Calculated properties

* Ca2RhCuGa (space group Imm2), at 2 GPa: DFT (PBEsol) average volume per atom 19.4 Å3/atom
* WTiCdO6 (space group P312, No. 149): DFT (PBEsol) heat of formation -2.29 eV/atom
* WNbRuNi (space group Pmmm): HSE06 hybrid DFT calculated band gap Eg 0.00 eV
* wurtzite BeS, 3 GPa: DFT (PBEsol) lowest zone-center optical phonon frequency (negative if imaginary) 154.4 cm-1, lattice thermal conductivity (κxx + κyy + κzz)/3 at 300 K 187.9 W m-1 K-1, lattice thermal conductivity κ⊥ (normal to c) at 300 K 194.8 W m-1 K-1, κL,c(300 K) 174.1 W m-1 K-1, mean phonon thermal conductivity κph at 300 K, excluding phonon-isotope scattering 211.0 W m-1 K-1
* ordered MoS0.5Te1.5 (space group P-3m1, No. 164), -1% (0001) biaxial strain: PBEsol+DMFT calculated band gap Eg 0.00 eV
* Zr3TiTe8 (space group R-3m): r2SCAN meta-GGA (remark: doubtful) DOS near EF (about ±0.4 eV) 0.293 states/eV per atom
* ZnBa2H6 (space group P-3m1, No. 164), +1.2% (0001) biaxial strain: PET-MAD-S 1.6+D3(BJ) (machine-learned potential) average volume per atom 13.3 Å3/atom
* ordered In0.5Ga0.5S (space group R3m, No. 160), biaxially strained by -3% in the (0001) plane, cell otherwise fixed: r2SCAN+D3(BJ) strain energy 19.13 meV atom⁻¹, direction-averaged in-plane stress σip (positive for tension) -4.449 GPa
* PtCu2Ag (space group P-6m2, No. 187): r2SCAN meta-GGA bulk modulus K 164 GPa
* CuAuAsO4 (space group I-4, No. 82): DFT (PBEsol) (remark: without LO-TO splitting) maximum zone-center phonon frequency (no LO-TO splitting) 713 cm-1
* Al3Ga2PN4 (space group R3m, No. 160): SevenNet-0 (machine-learned potential) polycrystalline shear modulus in the Voigt-Reuss-Hill approximation 64.01 GPa, VRH-averaged elastic modulus E 169.0 GPa, elastic modulus C11 245.0 GPa, elastic modulus C12 96.27 GPa, elastic modulus C13 103.8 GPa, elastic modulus C33 322.9 GPa
* TaIrCu (space group Cmcm): DFT (PBEsol) (remark: without LO-TO splitting) maximum zone-center phonon frequency (no LO-TO splitting) 274 cm-1